Calculated properties

At the r2SCAN meta-GGA level, Sn hopping between interstitial positions in MoSi₂ (I4/mmm, #139) (remark: not checked against measurements) shows a migration barrier (within the (001) plane) of 2.77 eV.
According to PBEsol on r2SCAN geometries, vacancy-mediated migration of W in RuAl (Pm3̄m, #221) (W substituting for Ru together with an Ru vacancy as the initial state, whose lowest-energy solute-vacancy complex places W on an Al site) (remark: not checked against measurements; an upper bound; activation energies built on it missed their lab check) has a migration barrier (in all three dimensions) of 2.78 eV and a top of the highest hop in which the guest moves (above the lowest guest-vacancy pair) of 2.36 eV.